crystal & space group & case & functional & remark & result & measured \\
\hline
Ru$_5$Co$_7$ & P3m1 & - & PET-OMat-S (machine-learned potential) & - & shear modulus (Hill average) 118.0 GPa; Young's modulus (Hill average) 299.7 GPa; elastic constant C11 389.7 GPa; elastic constant C12 139.7 GPa; elastic constant C13 122.1 GPa; elastic constant C33 406.7 GPa & - \\
HfMo$_5$ & Cmmm & at the lattice parameters of TiMo$_5$ & SevenNet-l3i5 (machine-learned potential) & - & shear modulus (Hill average) 36.52 GPa; Young's modulus (Hill average) 105.1 GPa; Poisson's ratio (Hill average) 0.439; longitudinal speed of sound in a polycrystal 5.407 km/s; transverse speed of sound in a polycrystal 1.783 km/s; elastic Debye temperature 240.4 K & - \\
Cu2CdTiSeS3 & P1 & - & SevenNet-l3i5 (machine-learned potential) & - & shear modulus (Hill average) 15.44 GPa; Young's modulus (Hill average) 42.56 GPa; Poisson's ratio (Hill average) 0.378; longitudinal speed of sound in a polycrystal 4.201 km/s; transverse speed of sound in a polycrystal 1.859 km/s; elastic Debye temperature 224.7 K & - \\
MgV$_2$S$_4$ & Pnnm & - & PET-OMat-S (machine-learned potential) & - & shear modulus (Hill average) 53.35 GPa; Young's modulus (Hill average) 133.5 GPa; Poisson's ratio (Hill average) 0.251; longitudinal speed of sound in a polycrystal 6.656 km/s; transverse speed of sound in a polycrystal 3.836 km/s; elastic Debye temperature 496.6 K & - \\
CaAgSb & P-6m2 & - & PET-MAD-S 1.6 (machine-learned potential) & - & shear modulus (Hill average) 25.39 GPa; Young's modulus (Hill average) 64.03 GPa; elastic constant C11 112.5 GPa; elastic constant C12 48.85 GPa; elastic constant C13 17.04 GPa; elastic constant C33 53.12 GPa & - \\
ZrPt$_6$Ag & P4/mmm & - & PET-OMat-S (machine-learned potential) & - & shear modulus (Hill average) 71.94 GPa; Young's modulus (Hill average) 192.9 GPa; elastic constant C11 264.3 GPa; elastic constant C12 163.3 GPa; elastic constant C13 174.2 GPa; elastic constant C33 268.1 GPa & - \\
Cd$_5$MgSTe$_5$ & Pmm2 & - & PET-OMat-S (machine-learned potential) & - & shear modulus (Hill average) 13.75 GPa; Young's modulus (Hill average) 36.70 GPa; Poisson's ratio (Hill average) 0.335; longitudinal speed of sound in a polycrystal 3.298 km/s; transverse speed of sound in a polycrystal 1.644 km/s; elastic Debye temperature 169.2 K & - \\
Fe$_2$Co$_3$Cu$_3$ & P-4m2 & - & PET-OMat-S (machine-learned potential) & - & shear modulus (Hill average) 69.31 GPa; Young's modulus (Hill average) 181.8 GPa; elastic constant C11 203.9 GPa; elastic constant C12 134.8 GPa; elastic constant C13 139.4 GPa; elastic constant C33 214.0 GPa & - \\
AuNi3Sn3 & Cm & - & PET-OMat-S (machine-learned potential) & - & shear modulus (Hill average) 36.28 GPa; Young's modulus (Hill average) 97.45 GPa; Poisson's ratio (Hill average) 0.343; longitudinal speed of sound in a polycrystal 3.938 km/s; transverse speed of sound in a polycrystal 1.925 km/s; elastic Debye temperature 247.2 K & - \\
Ta$_2$Ru$_4$NiRh & P4/mmm & - & SevenNet-0 (machine-learned potential) & - & shear modulus (Hill average) 38.97 GPa; Young's modulus (Hill average) 111.2 GPa; elastic constant C11 303.8 GPa; elastic constant C12 220.9 GPa; elastic constant C13 233.9 GPa; elastic constant C33 313.1 GPa & - \\
Ni$_3$CoPt$_4$ & C2/m & - & PET-OMat-S (machine-learned potential) & - & shear modulus (Hill average) 91.01 GPa; Young's modulus (Hill average) 237.5 GPa; Poisson's ratio (Hill average) 0.305; longitudinal speed of sound in a polycrystal 4.529 km/s; transverse speed of sound in a polycrystal 2.401 km/s; elastic Debye temperature 336.8 K & - \\
CaNiSi2 & R-3m & - & DFT (PBEsol) & doubtful: differences from other cells or methods may come from unequal k-meshes, smearings or other settings & shear modulus (Hill average) 52.62 GPa; Young's modulus (Hill average) 132.3 GPa & - \\
Al4GaP5 & I-4 & - & PET-MAD-S 1.6 (machine-learned potential) & - & shear modulus (Hill average) 47.85 GPa; Young's modulus (Hill average) 119.6 GPa; elastic constant C11 133.6 GPa; elastic constant C12 47.15 GPa; elastic constant C13 58.32 GPa; elastic constant C33 122.7 GPa & - \\
Co4IrNiAl6 & No. 99 & - & SevenNet-l3i5 (machine-learned potential) & - & shear modulus (Hill average) 74.19 GPa; Young's modulus (Hill average) 194.4 GPa; elastic constant C11 229.9 GPa; elastic constant C12 130.6 GPa; elastic constant C13 142.9 GPa; elastic constant C33 246.3 GPa & - \\
H2Cd2O3 & P-3m1 & - & DFT-LDA & - & shear modulus (Hill average) 15.07 GPa; Young's modulus (Hill average) 42.46 GPa; elastic constant C11 140.8 GPa; elastic constant C12 69.96 GPa; elastic constant C13 41.04 GPa & - \\
Ga$_4$AlInN$_6$ & R3 & - & PET-OMat-S+D3(BJ) (machine-learned potential) & - & shear modulus (Hill average) 99.83 GPa; Young's modulus (Hill average) 250.2 GPa; elastic constant C11 316.0 GPa; elastic constant C12 113.8 GPa; elastic constant C13 82.08 GPa; elastic constant C33 334.5 GPa & - \\
BaSrTe$_2$ & P4/mmm & - & PET-OMAD-S (machine-learned potential) & - & shear modulus (Hill average) 17.86 GPa; Young's modulus (Hill average) 45.07 GPa; elastic constant C11 54.13 GPa; elastic constant C12 31.86 GPa; elastic constant C13 8.57 GPa; elastic constant C33 77.21 GPa & - \\
Ti2VW3 & P4/mmm & - & MACE-MPA-0 (machine-learned potential) & - & shear modulus (Hill average) 43.98 GPa; Young's modulus (Hill average) 122.0 GPa; elastic constant C11 260.4 GPa; elastic constant C12 150.8 GPa; elastic constant C13 142.4 GPa; elastic constant C33 232.1 GPa & - \\
Fe3PdPtNi7 & Pmmm & - & EAM (force field) & - & shear modulus (Hill average) 53.48 GPa; Young's modulus (Hill average) 144.5 GPa; Poisson's ratio (Hill average) 0.351; longitudinal speed of sound in a polycrystal 4.726 km/s; transverse speed of sound in a polycrystal 2.263 km/s; elastic Debye temperature 334.1 K & - \\
Nb$_5$Se$_4$ & I4/m & at the lattice parameters of Hf$_5$Se$_4$ & SevenNet-l3i5 (machine-learned potential) & - & shear modulus (Hill average) 26.83 GPa; Young's modulus (Hill average) 63.74 GPa; elastic constant C11 50.47 GPa; elastic constant C12 19.99 GPa; elastic constant C13 24.96 GPa; elastic constant C33 71.69 GPa & - \\
bcc Cu & - & - & EAM (force field) & - & shear modulus (Hill average) 22.97 GPa; Young's modulus (Hill average) 64.87 GPa; energy relative to the fcc structure 28.36 meV/atom; Poisson's ratio (Hill average) 0.412 & Cu (Fm-3m): shear modulus 46 GPa (99.90% pure), Poisson's ratio 0.343 (rolled); Cu (fcc, Fm-3m): Young's modulus 124 GPa \\
Ag$_2$CuPbSe$_4$ & I-4 & - & SevenNet-l3i5 (machine-learned potential) & - & shear modulus (Hill average) 8.82 GPa; Young's modulus (Hill average) 24.83 GPa; elastic constant C11 52.14 GPa; elastic constant C12 42.64 GPa; elastic constant C13 40.93 GPa; elastic constant C33 51.58 GPa & - \\
La$_3$Ru$_2$NiSn$_3$ & P-62m & - & MACE-MPA-0 (machine-learned potential) & doubtful: the cell is unstable against strain in DFT & shear modulus (Hill average) 27.74 GPa; Young's modulus (Hill average) 74.61 GPa; elastic constant C11 112.1 GPa; elastic constant C12 62.23 GPa; elastic constant C13 64.31 GPa; elastic constant C33 116.9 GPa & - \\
RuAu$_6$Al & P4/mmm & - & MACE-MPA-0 (machine-learned potential) & doubtful: it relaxed to a cell whose proportions differ from the given one's by over 8% & shear modulus (Hill average) 22.14 GPa; Young's modulus (Hill average) 62.97 GPa; elastic constant C11 150.7 GPa; elastic constant C12 128.1 GPa; elastic constant C13 124.8 GPa; elastic constant C33 158.6 GPa & - \\